Simulation summary

polar orthorhombic (Pca21) Hf0.75Zr0.25O2 with Sc on 6.25% of the cation sites and compensating vacancies on 1.56% of the O sites, stress-free, one quasi-random Hf23Zr7Sc2O63 cell, uniform polarization reversal with the polar and spacer layers swapping roles | LDA (remark: not checked against measurements) | energy of the switched state relative to the initial state, with the dopant sites unchanged: 15.3 meV per formula unit | half the switched polarization along c: 52.7 μC cm⁻²
aqueous [Bi(H3SiO4)(OH)(H2O)5]⁺, distorted pentagonal bipyramidal, singlet, ligand bound by 1 O, protonated at O ×3; ligand, in any protonation state: silicate | B3LYP-D4/C-PCM with no outer waters | largest harmonic wavenumber: 3840 cm-1
amorphous Ga-Zn oxide (Ga:Zn = 1:1), Zn atom (neighbours O at 1.95, 1.96, 2.00 and 2.05 Å; nearest metal Zn at 3.04 Å), defect-free, quenched sample 5 | r2SCAN (remark: not checked against measurements; a learned potential made the glass) | initial-state contribution to the Zn 1s binding energy shift from the average over Zn atoms in the defect-free film: -0.15 eV
P-on-In defect near the interface of Al2O3 on an In-terminated InP(001) substrate, 0.4 Å into the InP from interface 1, the upper cation-terminated (001) face of InP against Al2O3, at a site bonded to 3 O + 2 P, Fermi level at the VBM of InP, against black P and tetragonal In | HSE06 (remark: one site in one model; includes a wider rearrangement of the stack; a hybrid's energy for a metal is a doubtful reference; not checked against measurements) | E^f (q = +2): -0.44 eV
reaction MoH2Cp2* → MoH2(cyclo[CCHCHCHCH])(Cp)* + H* on Si-terminated tetragonal MoSi2(112) precovered with 3.6 N(CH3)2 per nm², A = 1.65 nm² | harmonic transition-state theory on rev-vdW-DF2 (remark: this method missed its lab check on clean surfaces' barriers; may be too fast, as any rise to the separated fragments isn't counted) | log10 of the forward rate constant in s⁻¹ at 200 °C: -2.3 | log10 of the forward rate constant in s⁻¹ at 300 °C: 0.2 | log10 of the forward rate constant in s⁻¹ at 400 °C: 1.9 | log10(s_r) at 300 °C, with s_r the reactive sticking coefficient without blocking by the layer: -14.0
amorphous Ga-Zn oxide (Ga:Zn = 2:1), Ga atom (bonded to 4 O; 2.45 Å from the defect) at interstitial H (charge -1; as a hydroxyl; nearest metals Ga at 2.4 Å, Zn at 2.6 Å, Zn at 2.7 Å, Zn at 3.1 Å and Ga at 3.2 Å) | r2SCAN (remark: not checked against measurements; a learned potential made the glass; metals trap two of the electrons; without the cell's charged background, about 0.2 eV higher per unit of positive charge; with the core hole its sign may differ) | initial-state contribution to the Ga 1s binding energy shift from the average over Ga atoms in the defect-free film: 0.17 eV | defect-induced initial-state shift in the Ga 1s binding energy of the same atom: 0.33 eV
otherwise H-covered Si(110), reaction C2H4(g) → C2H4* (addition to dangling bonds; one C atom bonds to each site) at two top atoms that face each other across a trough (bare Ge and bare Ge), 1.25 nm² cell | HSE06-D3(BJ)//r²SCAN+rVV10 (remark: r2SCAN+rVV10 missed its lab check on barriers) | activation barrier relative to the adsorbed state: 0.22 eV | E_TS − E(separated reactants): -0.29 eV | reverse barrier: 2.09 eV | overall energy barrier (largest rise from any state to a later one): 0.22 eV
amorphous Ta2O5 surface at a coverage of 4.7 OH per nm², C atom (in C4H12N2Ti; bonded to 3 H and N; one of 4 alike) of the adsorbed product of the step O-H* + O-Ti(NMe2)3* → (O)2Ti(NMe2)2* + HNMe2 (earlier: Ti(NMe2)4 binds at O-H and loses NMe2 as HNMe2), adsorbate coverage of 0.79 per nm² | r²SCAN+rVV10 (remark: one small patch, and a learned potential made the glass; the surface is metastable, as it has a lower form; the product may have lower forms) | length of the shortest carbon–hydrogen bond: 1.09 Å | max. C-H bond distance: 1.10 Å | C–N bond length: 1.45 Å | Δz above the uppermost heavy atom of the adsorbate-free surface: 0.5 Å